Calculated properties

BaLaCu2Sb2 (P-3m1) was studied in PBEsol (remark: without LO-TO splitting), where its highest Γ-point phonon frequency equals 198 cm-1.
Within MACE-MPA-0 (machine-learned potential), YZr3 (Pmm2) (remark: without LO-TO splitting) is found to have a highest Γ-point phonon frequency of 127 cm-1.
Within PET-OMAD-S+D3(BJ) (machine-learned potential), MgHgZn2Te4 (P-4m2) (remark: without LO-TO splitting) is found to have a highest Γ-point phonon frequency of 295 cm-1.
Within r2SCAN, As5AlN3P3 (P3m1) (remark: without LO-TO splitting) is found to have a highest Γ-point phonon frequency of 660 cm-1.
AgInCl4 (I-4) (at 6 GPa) was studied in HSE06 (remark: doubtful: it relaxed to a cell whose proportions differ from the given one's by over 8%; without LO-TO splitting), where its highest Γ-point phonon frequency equals 339 cm-1.
Li2MgZnAs2 (P-4m2) was studied in PBEsol (remark: without LO-TO splitting), where its highest Γ-point phonon frequency equals 407 cm-1.
Within r2SCAN, CuCdAlS3 (Cm) (biaxially strained by -1% in the (001) plane) (remark: without LO-TO splitting) is found to have a highest Γ-point phonon frequency of 472 cm-1.
Within PET-OMAD-S (machine-learned potential), MgCdZnS3 (Cm) (remark: without LO-TO splitting) is found to have a highest Γ-point phonon frequency of 348 cm-1.
Within r2SCAN, Ba3FeBi2O9 (P-3m1) (at p = 6 GPa) (remark: without LO-TO splitting) is found to have a highest Γ-point phonon frequency of 607 cm-1.
Within r2SCAN, ScAsTe (P4/nmm) (remark: without LO-TO splitting) is found to have a highest Γ-point phonon frequency of 218 cm-1.
Within HSE06, Mn3Sn (Pm-3m) (remark: not the ground state; without LO-TO splitting) is found to have a highest Γ-point phonon frequency of 191 cm-1.
Within PET-OMat-S (machine-learned potential), Nb2W2C3 (Imm2) (remark: without LO-TO splitting) is found to have a highest Γ-point phonon frequency of 710 cm-1.
Within MACE-MPA-0 (machine-learned potential), Ca2SiO4 (C2S) (Fddd) (remark: without LO-TO splitting) is found to have a highest Γ-point phonon frequency of 882 cm-1.
Within r2SCAN, Co2Al2Si (P-3m1) (+2% uniaxial strain along [0001]) (remark: without LO-TO splitting) is found to have a highest Γ-point phonon frequency of 391 cm-1.
Within PBEsol, Pb2Zn2SeSTe2 (Pm) (remark: without LO-TO splitting) is found to have a highest Γ-point phonon frequency of 276 cm-1.
Ca2AuCuP2 (P-6m2) (biaxially strained by +0.5% in the (10-10) plane) was studied in SevenNet-0 (machine-learned potential) (remark: without LO-TO splitting), where its highest Γ-point phonon frequency equals 310 cm-1.